Relaxed structures from a DFT study of Cu on Si's site at the Si core of the Frank partial of vacancy type in SiC (P63mc)

They can include metastable forms and reference structures, such as a clean host or a free molecule. Learned potentials proposed many of the starting structures, and made any amorphous part.

The defect in the dipole's cell (C360CuSi359, charge -2, net moment 1 μB), relaxed in r2SCAN:
720
Lattice="15.9459 -19.0004 0.0069 16.0182 19.0004 0.1043 0 0 12.3107" pbc="T T T"
C 15.934 -9.074 0.031
Si 19.472 -8.434 0.048
C 14.196 -6.488 0.049
C 21.25 -9 0.051
Si 24.797 -8.039 0.065
C 19.48 -6.549 0.068
Si 15.983 -5.929 0.065
Si 21.236 -5.863 0.073
C 16.032 -4.059 0.098
C 21.252 -4.003 0.089
C 10.711 -3.706 0.065
Si 17.8 -3.435 0.103
Si 12.552 -3.335 0.099
C 17.876 -1.563 0.137
Si 21.359 -0.905 0.129
C 8.988 2.862 0.118
C 19.482 3.426 0.134
Si 21.245 3.992 0.124
Si 16.035 4.056 0.144
C 10.687 5.602 0.114
Si 7.115 5.745 0.066
C 16.009 5.93 0.118
C 21.27 5.858 0.097
Si 12.458 6.374 0.116
Si 17.772 6.57 0.11
C 7.125 7.651 0.065
C 12.467 8.252 0.096
C 17.767 8.465 0.09
Si 10.659 8.682 0.087
Si 15.991 9.078 0.09
C 10.661 10.561 0.067
C 12.694 -1.51 0.179
Si 10.984 -0.87 0.23
Si 16.139 -0.933 0.15
C 16.127 0.932 0.181
C 21.231 0.918 0.22
Si 14.394 1.55 0.199
Si 19.526 1.552 0.178
C 14.293 3.41 0.156
Si 10.734 3.744 0.151
C 11.045 0.918 0.288
Si 9.224 1.022 0.395
Si 6.352 0.231 1.224
C 4.492 -0.357 1.348
C 25.332 0.338 1.257
C 7.999 -3.316 1.407
C 2.627 -2.902 1.449
Si 4.455 -2.306 1.421
Si 0.782 0.322 1.433
C 16.78 -16.754 1.476
C 18.615 -14.201 1.522
C 13.227 -14.04 1.509
Si 15.021 -13.492 1.519
Si 20.402 -13.52 1.549
C 15.039 -11.571 1.545
C 9.727 -11.1 1.523
Si 13.28 -10.827 1.541
C 7.944 -8.385 1.504
Si 11.512 -8.148 1.541
C 6.165 -5.673 1.479
Si 7.97 -5.224 1.464
Si 27.16 0.51 1.509
C 6.347 2.285 1.48
Si 2.657 2.876 1.473
C 20.399 -11.591 1.574
Si 18.605 -10.997 1.563
C 18.597 -9.098 1.581
C 13.264 -8.93 1.556
C 23.923 -8.752 1.602
Si 16.829 -8.457 1.577
Si 22.116 -8.307 1.596
C 16.844 -6.567 1.601
C 22.115 -6.444 1.608
C 11.52 -6.264 1.557
Si 18.612 -5.934 1.61
Si 13.34 -5.832 1.59
Si 23.863 -5.712 1.604
C 18.648 -4.063 1.635
C 13.4 -3.982 1.634
C 23.838 -3.903 1.603
Si 15.186 -3.417 1.643
Si 20.404 -3.398 1.636
Si 9.818 -3.011 1.607
Si 25.482 -2.969 1.609
C 29.11 -2.935 1.577
Si 24.24 -1.071 1.562
C 30.896 -0.307 1.55
C 27.353 2.508 1.584
Si 29.165 3.017 1.592
Si 8.036 3.306 1.631
Si 23.873 3.766 1.617
C 8.027 5.215 1.617
C 23.923 5.645 1.596
Si 25.741 5.988 1.615
Si 9.776 6.096 1.645
Si 20.42 6.504 1.64
C 9.796 7.978 1.628
Si 7.981 8.373 1.606
C 15.122 8.422 1.633
C 20.416 8.392 1.622
Si 23.992 8.718 1.613
Si 13.328 8.942 1.63
Si 18.656 9.076 1.625
C 13.318 10.84 1.61
C 18.64 10.977 1.608
Si 11.508 11.302 1.604
Si 22.202 11.414 1.604
Si 16.857 11.634 1.606
C 11.495 13.212 1.592
C 16.84 13.555 1.588
Si 13.213 14.093 1.587
Si 18.636 14.174 1.58
Si 14.967 16.756 1.564
C 15.28 -1.553 1.687
C 20.496 -1.54 1.67
Si 13.555 -0.915 1.716
Si 18.744 -0.933 1.679
C 13.57 0.926 1.748
C 18.707 0.931 1.728
Si 22.221 1.523 1.713
Si 16.972 1.562 1.718
C 11.68 3.32 1.701
C 16.897 3.439 1.685
C 22.075 3.375 1.652
Si 13.412 3.989 1.691
Si 18.649 4.053 1.676
C 13.371 5.84 1.659
C 18.641 5.932 1.652
Si 15.127 6.536 1.654
C 9.952 -1.18 1.799
Si 11.832 1.506 1.802
C 8.765 -0.069 2.042
C 7.282 -0.559 2.609
Si 7.18 -2.51 2.901
Si 3.561 0.305 2.921
Cu 24.473 1.211 2.863
C 14.037 -16.695 3.017
Si 15.862 -16.102 3.021
Si 8.846 -7.851 3.043
C 8.833 -5.948 3.021
Si 5.312 -4.947 3.01
C 5.345 -3.002 2.97
C 1.718 -0.325 2.961
C 3.584 2.237 3.003
Si 5.4 2.907 3.028
C 15.91 -14.174 3.052
Si 17.706 -13.558 3.065
Si 12.364 -13.311 3.051
C 17.715 -11.638 3.095
C 12.379 -11.387 3.074
Si 15.938 -10.971 3.089
Si 21.262 -10.887 3.122
Si 10.632 -10.573 3.064
C 15.934 -9.074 3.109
C 21.25 -9.001 3.13
C 10.599 -8.676 3.073
Si 14.176 -8.367 3.102
Si 19.472 -8.434 3.126
Si 24.798 -8.041 3.142
C 14.196 -6.487 3.126
C 19.48 -6.548 3.146
C 24.8 -6.176 3.141
Si 15.983 -5.929 3.143
Si 21.237 -5.863 3.15
Si 10.661 -5.572 3.095
Si 26.521 -5.261 3.139
C 10.71 -3.707 3.143
Si 22.997 -3.31 3.142
C 26.499 -3.348 3.135
Si 28.155 -2.326 3.114
C 23.159 -1.433 3.128
C 28.073 -0.282 3.07
Si 29.949 0.349 3.089
Si 26.48 3.271 3.137
C 5.38 4.87 3.08
C 26.589 5.234 3.147
Si 7.115 5.745 3.144
Si 23.079 6.324 3.147
C 7.125 7.651 3.142
C 10.663 10.56 3.145
C 21.302 10.849 3.146
C 15.973 10.981 3.149
Si 14.172 11.555 3.145
Si 19.538 11.586 3.143
C 14.146 13.493 3.129
C 19.528 13.508 3.123
Si 15.925 14.189 3.124
C 15.903 16.116 3.104
Si 17.724 16.751 3.09
C 16.033 -4.059 3.176
C 21.254 -4.003 3.167
Si 17.8 -3.434 3.18
Si 12.551 -3.336 3.176
C 17.878 -1.563 3.213
Si 16.141 -0.934 3.227
Si 21.389 -0.904 3.206
C 8.988 2.862 3.196
C 24.643 3.138 3.152
C 14.296 3.409 3.233
C 19.5 3.423 3.217
Si 10.734 3.744 3.228
Si 21.264 3.979 3.207
Si 16.038 4.055 3.221
C 10.687 5.602 3.192
C 16.01 5.93 3.195
C 21.277 5.85 3.181
Si 12.458 6.374 3.193
Si 17.774 6.569 3.188
C 23.074 8.208 3.151
C 12.467 8.251 3.173
C 17.767 8.464 3.167
Si 10.659 8.682 3.164
Si 21.322 8.954 3.157
Si 15.992 9.078 3.167
C 12.693 -1.511 3.256
Si 10.983 -0.871 3.308
C 16.131 0.93 3.256
C 21.37 0.93 3.302
Si 14.397 1.55 3.275
Si 19.6 1.553 3.257
C 11.044 0.917 3.366
Si 9.224 1.022 3.472
Si 6.352 0.231 4.301
C 4.491 -0.357 4.426
Si 7.97 -5.224 4.541
C 7.999 -3.316 4.484
C 2.627 -2.901 4.527
Si 4.454 -2.306 4.498
Si 0.783 0.322 4.511
C 16.78 -16.754 4.554
C 18.615 -14.201 4.6
C 13.23 -14.037 4.586
Si 15.023 -13.49 4.595
Si 20.402 -13.52 4.626
C 15.04 -11.569 4.622
C 9.729 -11.095 4.601
Si 18.605 -10.997 4.64
Si 13.281 -10.825 4.615
C 13.264 -8.929 4.633
C 7.944 -8.384 4.582
Si 11.512 -8.148 4.618
C 11.52 -6.263 4.635
C 6.164 -5.672 4.556
Si 24.265 -1.077 4.622
C 30.898 -0.308 4.63
C 25.367 0.388 4.58
Si 27.197 0.505 4.61
C 6.347 2.285 4.558
Si 2.658 2.876 4.551
Si 14.968 16.756 4.642
C 20.399 -11.591 4.652
C 18.597 -9.098 4.658
C 23.923 -8.752 4.68
Si 16.829 -8.456 4.654
Si 22.117 -8.307 4.673
C 16.845 -6.567 4.679
C 22.116 -6.443 4.686
Si 18.613 -5.934 4.688
Si 13.34 -5.832 4.667
Si 23.865 -5.713 4.68
C 18.65 -4.062 4.712
C 13.4 -3.982 4.711
C 23.843 -3.903 4.68
Si 15.186 -3.417 4.72
Si 20.405 -3.396 4.71
Si 9.818 -3.011 4.685
Si 25.491 -2.976 4.67
C 29.112 -2.936 4.657
C 20.5 -1.536 4.741
C 27.368 2.513 4.663
Si 29.174 3.021 4.664
Si 8.036 3.306 4.708
Si 23.877 3.807 4.669
C 8.027 5.215 4.695
C 23.922 5.667 4.693
C 13.371 5.84 4.736
C 18.642 5.931 4.729
Si 25.745 5.996 4.686
Si 9.776 6.096 4.722
Si 15.127 6.536 4.73
Si 20.42 6.504 4.717
C 9.796 7.978 4.706
Si 7.981 8.373 4.684
C 15.122 8.422 4.71
C 20.416 8.392 4.7
Si 23.991 8.72 4.692
Si 13.328 8.942 4.708
Si 18.656 9.076 4.702
C 13.318 10.84 4.688
C 18.64 10.977 4.685
Si 11.508 11.301 4.683
Si 22.202 11.415 4.682
Si 16.857 11.634 4.684
C 11.495 13.211 4.673
C 16.84 13.555 4.665
Si 13.213 14.092 4.666
Si 18.636 14.174 4.658
C 15.28 -1.553 4.763
Si 13.555 -0.915 4.792
Si 18.748 -0.933 4.752
C 13.57 0.926 4.823
C 18.725 0.931 4.788
Si 16.982 1.562 4.784
C 11.68 3.32 4.778
C 16.9 3.439 4.761
C 22.09 3.365 4.764
Si 13.412 3.989 4.767
Si 18.652 4.051 4.754
C 9.951 -1.18 4.876
Si 11.831 1.505 4.878
Si 22.245 1.514 4.917
C 8.765 -0.069 5.12
C 7.282 -0.559 5.686
Si 24.52 1.271 5.933
C 5.346 -3.002 6.048
Si 7.18 -2.51 5.978
C 1.719 -0.325 6.039
Si 3.562 0.305 5.999
C 14.042 -16.692 6.095
Si 15.866 -16.1 6.099
C 15.911 -14.172 6.129
Si 17.707 -13.557 6.143
Si 12.376 -13.299 6.128
Si 10.633 -10.571 6.141
Si 8.846 -7.849 6.121
C 8.833 -5.947 6.098
Si 5.312 -4.947 6.088
C 3.584 2.237 6.081
Si 5.4 2.907 6.106
C 17.715 -11.637 6.172
C 12.383 -11.381 6.152
Si 15.939 -10.97 6.166
Si 21.262 -10.886 6.2
C 15.934 -9.073 6.186
C 21.251 -9 6.208
C 10.599 -8.675 6.151
Si 14.176 -8.366 6.179
Si 19.472 -8.434 6.203
Si 24.797 -8.039 6.221
C 14.196 -6.487 6.204
C 19.481 -6.547 6.224
C 24.8 -6.173 6.22
Si 15.983 -5.928 6.22
Si 21.238 -5.861 6.226
Si 10.661 -5.572 6.173
Si 26.52 -5.258 6.217
C 21.256 -3.999 6.243
C 10.71 -3.706 6.22
Si 22.999 -3.306 6.214
C 26.494 -3.334 6.212
Si 28.162 -2.324 6.193
C 23.167 -1.421 6.191
C 28.1 -0.275 6.162
Si 29.963 0.351 6.176
C 24.701 3.103 6.195
Si 26.54 3.321 6.2
C 5.381 4.87 6.158
C 26.601 5.253 6.224
Si 7.115 5.745 6.221
Si 23.073 6.335 6.229
C 7.125 7.651 6.22
C 23.072 8.214 6.233
C 17.767 8.464 6.244
Si 10.659 8.682 6.242
Si 21.32 8.957 6.236
Si 15.991 9.078 6.245
C 10.662 10.56 6.223
C 21.302 10.85 6.223
C 15.973 10.981 6.226
Si 14.172 11.554 6.223
Si 19.537 11.587 6.221
C 14.146 13.493 6.207
C 19.528 13.508 6.201
Si 15.926 14.189 6.202
C 15.904 16.116 6.183
Si 17.725 16.751 6.168
C 16.033 -4.058 6.253
Si 17.8 -3.434 6.256
Si 12.551 -3.336 6.254
C 17.878 -1.562 6.287
C 12.693 -1.51 6.333
Si 16.141 -0.934 6.301
Si 21.375 -0.905 6.286
C 16.133 0.931 6.324
Si 14.397 1.55 6.348
Si 19.559 1.55 6.346
C 8.988 2.862 6.273
C 14.295 3.41 6.309
C 19.491 3.423 6.3
Si 10.734 3.744 6.305
Si 21.253 3.985 6.29
Si 16.037 4.055 6.297
C 10.687 5.602 6.269
C 16.01 5.93 6.272
C 21.273 5.854 6.262
Si 12.458 6.374 6.271
Si 17.773 6.569 6.264
C 12.467 8.252 6.251
Si 10.983 -0.871 6.385
C 11.044 0.918 6.442
C 21.289 0.922 6.408
Si 9.224 1.022 6.549
Si 6.353 0.231 7.379
C 4.493 -0.357 7.503
C 16.782 -16.753 7.632
C 6.165 -5.672 7.634
Si 7.97 -5.223 7.619
C 7.999 -3.316 7.562
C 2.628 -2.901 7.605
Si 4.455 -2.305 7.576
Si 0.787 0.322 7.592
C 25.258 0.477 7.572
C 6.347 2.285 7.635
Si 2.659 2.877 7.629
C 18.615 -14.201 7.678
C 13.232 -14.035 7.664
Si 15.026 -13.489 7.673
Si 20.402 -13.519 7.704
C 15.041 -11.569 7.7
C 20.399 -11.59 7.73
C 9.728 -11.095 7.678
Si 18.605 -10.997 7.718
Si 13.282 -10.823 7.695
C 18.597 -9.097 7.736
C 13.265 -8.928 7.712
Si 16.828 -8.456 7.732
C 7.944 -8.382 7.661
Si 11.512 -8.147 7.696
C 11.52 -6.263 7.712
Si 13.34 -5.831 7.745
C 29.112 -2.936 7.736
Si 24.229 -1.081 7.708
C 30.904 -0.307 7.712
Si 27.181 0.529 7.666
C 27.367 2.524 7.736
Si 29.181 3.023 7.742
Si 23.881 3.795 7.744
C 16.841 13.555 7.743
Si 13.215 14.092 7.744
Si 18.637 14.174 7.735
Si 14.971 16.756 7.721
C 23.923 -8.75 7.758
Si 22.117 -8.304 7.751
C 16.844 -6.567 7.756
C 22.117 -6.439 7.763
Si 18.612 -5.934 7.765
Si 23.866 -5.704 7.758
C 18.648 -4.063 7.79
C 13.4 -3.982 7.788
C 23.845 -3.889 7.758
Si 15.186 -3.416 7.797
Si 20.403 -3.4 7.788
Si 9.818 -3.011 7.763
Si 25.494 -2.962 7.753
C 15.28 -1.552 7.839
C 20.493 -1.543 7.819
Si 18.739 -0.934 7.83
Si 8.037 3.306 7.786
C 16.892 3.44 7.839
C 22.091 3.362 7.835
Si 13.411 3.989 7.844
Si 18.643 4.054 7.832
C 8.027 5.216 7.773
C 23.929 5.651 7.756
C 13.37 5.84 7.813
C 18.638 5.933 7.807
Si 25.75 6 7.765
Si 9.776 6.096 7.8
Si 15.126 6.536 7.807
Si 20.415 6.507 7.795
C 9.796 7.979 7.783
Si 7.98 8.374 7.762
C 15.121 8.423 7.787
C 20.414 8.394 7.778
Si 23.991 8.723 7.77
Si 13.328 8.943 7.785
Si 18.655 9.077 7.78
C 13.317 10.841 7.766
C 18.64 10.977 7.763
Si 11.508 11.303 7.76
Si 22.202 11.416 7.76
Si 16.856 11.634 7.761
C 11.494 13.216 7.751
Si 13.555 -0.915 7.869
C 13.57 0.927 7.897
C 18.69 0.929 7.871
Si 16.961 1.562 7.864
C 11.679 3.32 7.855
C 9.952 -1.179 7.954
Si 11.831 1.506 7.954
Si 22.168 1.51 8.002
C 8.766 -0.069 8.198
C 7.283 -0.558 8.764
C 5.346 -3.002 9.126
Si 7.18 -2.51 9.056
C 1.723 -0.325 9.118
Si 3.564 0.305 9.077
Si 24.465 1.28 9.057
C 14.04 -16.692 9.173
Si 15.866 -16.1 9.177
C 15.911 -14.172 9.208
Si 17.707 -13.557 9.221
Si 12.376 -13.299 9.207
C 17.715 -11.637 9.25
C 12.382 -11.381 9.23
Si 15.939 -10.97 9.245
Si 10.633 -10.571 9.221
C 10.599 -8.675 9.229
Si 8.846 -7.849 9.199
C 8.833 -5.947 9.176
Si 5.312 -4.947 9.165
C 28.062 -0.27 9.224
Si 29.954 0.353 9.246
C 3.585 2.237 9.159
Si 5.401 2.907 9.183
C 5.381 4.87 9.236
Si 17.726 16.751 9.247
Si 21.262 -10.885 9.277
C 15.934 -9.073 9.264
C 21.251 -8.998 9.285
Si 14.176 -8.366 9.257
Si 19.472 -8.433 9.281
Si 24.796 -8.037 9.298
C 14.196 -6.487 9.282
C 19.481 -6.547 9.301
C 24.798 -6.17 9.297
Si 15.983 -5.928 9.298
Si 21.238 -5.862 9.305
Si 10.662 -5.571 9.251
Si 26.518 -5.256 9.296
C 16.032 -4.058 9.331
C 21.254 -4 9.322
C 10.711 -3.706 9.298
Si 17.799 -3.435 9.334
Si 12.552 -3.335 9.332
Si 22.995 -3.305 9.297
C 26.49 -3.332 9.293
Si 28.155 -2.326 9.27
C 23.154 -1.416 9.277
C 24.695 3.105 9.269
Si 26.536 3.32 9.284
C 26.599 5.251 9.302
C 10.688 5.602 9.347
Si 7.115 5.745 9.299
C 16.007 5.931 9.35
C 21.272 5.854 9.335
Si 23.075 6.324 9.305
Si 12.458 6.374 9.349
Si 17.77 6.571 9.342
C 7.125 7.651 9.298
C 23.074 8.206 9.307
C 12.467 8.252 9.329
C 17.765 8.465 9.322
Si 10.658 8.683 9.32
Si 21.32 8.955 9.313
Si 15.99 9.079 9.323
C 10.661 10.562 9.301
C 21.303 10.849 9.301
C 15.972 10.982 9.304
Si 14.172 11.555 9.301
Si 19.537 11.586 9.298
C 14.146 13.493 9.285
C 19.528 13.508 9.278
Si 15.926 14.189 9.28
C 15.905 16.116 9.261
C 17.873 -1.564 9.365
C 12.695 -1.51 9.411
Si 16.137 -0.933 9.38
Si 21.358 -0.907 9.366
C 16.119 0.931 9.405
Si 14.39 1.55 9.427
Si 19.527 1.551 9.422
C 8.988 2.862 9.351
C 14.291 3.41 9.387
C 19.486 3.425 9.373
Si 10.734 3.744 9.383
Si 21.25 3.987 9.368
Si 16.031 4.056 9.375
Si 10.984 -0.87 9.463
C 11.045 0.918 9.52
C 21.242 0.918 9.483
Si 9.225 1.023 9.627
Si 6.353 0.232 10.457
C 7.999 -3.316 10.64
C 4.493 -0.357 10.582
C 25.245 0.479 10.624
C 16.78 -16.753 10.71
C 13.23 -14.037 10.742
C 7.944 -8.384 10.737
C 6.165 -5.672 10.712
Si 7.97 -5.224 10.697
C 2.628 -2.902 10.683
Si 4.455 -2.305 10.654
Si 0.785 0.322 10.666
Si 27.169 0.526 10.748
C 6.348 2.285 10.713
Si 2.658 2.876 10.706
C 18.615 -14.201 10.756
Si 15.024 -13.49 10.751
Si 20.402 -13.519 10.782
C 15.04 -11.569 10.778
C 20.399 -11.59 10.807
C 9.728 -11.098 10.756
Si 18.605 -10.997 10.796
Si 13.281 -10.824 10.773
C 18.596 -9.097 10.813
C 13.265 -8.929 10.789
C 23.923 -8.75 10.835
Si 16.828 -8.457 10.81
Si 22.117 -8.304 10.829
Si 11.512 -8.148 10.774
C 16.844 -6.568 10.834
C 22.117 -6.439 10.842
C 11.52 -6.263 10.79
Si 18.611 -5.935 10.843
Si 13.34 -5.831 10.823
Si 23.865 -5.704 10.837
C 23.842 -3.889 10.837
Si 9.819 -3.011 10.84
Si 25.489 -2.956 10.836
C 29.109 -2.934 10.811
Si 24.221 -1.074 10.8
C 30.9 -0.307 10.783
C 27.363 2.521 10.814
Si 29.177 3.021 10.822
Si 23.876 3.787 10.834
C 23.928 5.645 10.834
Si 25.748 5.996 10.847
Si 7.98 8.374 10.839
Si 23.991 8.721 10.847
C 13.317 10.841 10.843
C 18.64 10.977 10.841
Si 11.507 11.304 10.838
Si 22.202 11.415 10.838
Si 16.856 11.634 10.839
C 11.493 13.217 10.828
C 16.841 13.555 10.821
Si 13.213 14.094 10.821
Si 18.637 14.174 10.813
Si 14.968 16.756 10.797
C 18.646 -4.064 10.868
C 13.4 -3.982 10.866
Si 15.186 -3.416 10.876
Si 20.4 -3.401 10.868
C 15.28 -1.552 10.92
C 20.486 -1.546 10.898
Si 13.555 -0.915 10.948
Si 18.733 -0.933 10.909
C 18.673 0.929 10.949
Si 16.951 1.562 10.943
Si 8.037 3.306 10.864
C 11.679 3.32 10.934
C 16.889 3.44 10.915
C 22.086 3.361 10.904
Si 13.411 3.989 10.923
Si 18.639 4.056 10.908
C 8.027 5.216 10.85
C 13.37 5.84 10.892
C 18.637 5.935 10.883
Si 9.776 6.096 10.878
Si 15.126 6.536 10.887
Si 20.415 6.509 10.871
C 9.796 7.979 10.861
C 15.121 8.423 10.866
C 20.414 8.395 10.854
Si 13.328 8.943 10.864
Si 18.654 9.077 10.857
C 9.953 -1.179 11.031
C 13.57 0.927 10.98
Si 11.831 1.506 11.034
Si 22.166 1.499 11.045
C 8.766 -0.069 11.276
C 7.284 -0.558 11.842
Si 7.181 -2.51 12.133
Si 5.312 -4.947 12.243
C 5.346 -3.002 12.203
C 1.719 -0.325 12.194
Si 3.562 0.305 12.155
Si 24.469 1.252 12.18
C 3.584 2.237 12.236
C 14.037 -16.692 12.251
Si 15.862 -16.1 12.255
C 15.91 -14.173 12.286
Si 17.706 -13.558 12.298
Si 12.372 -13.303 12.287
C 17.715 -11.638 12.328
C 12.381 -11.384 12.307
Si 15.938 -10.971 12.323
Si 10.632 -10.574 12.3
C 10.599 -8.676 12.307
Si 14.176 -8.367 12.335
Si 8.846 -7.85 12.277
C 8.833 -5.948 12.254
Si 10.661 -5.571 12.329
Si 28.153 -2.319 12.347
C 28.084 -0.271 12.295
Si 29.954 0.353 12.319
Si 5.4 2.907 12.261
C 5.381 4.87 12.313
C 15.903 16.116 12.337
Si 17.724 16.751 12.324
Si 21.262 -10.886 12.355
C 24.798 -6.173 12.374
Si 26.516 -5.254 12.375
Si 22.992 -3.306 12.379
C 26.488 -3.331 12.372
C 23.147 -1.423 12.361
C 24.693 3.09 12.351
Si 26.528 3.31 12.368
C 26.597 5.245 12.381
Si 23.075 6.324 12.383
C 23.073 8.207 12.383
Si 21.321 8.954 12.39
C 21.302 10.849 12.378
C 15.972 10.981 12.382
Si 14.172 11.555 12.378
Si 19.538 11.586 12.376
C 14.146 13.494 12.362
C 19.528 13.508 12.356
Si 15.925 14.189 12.357
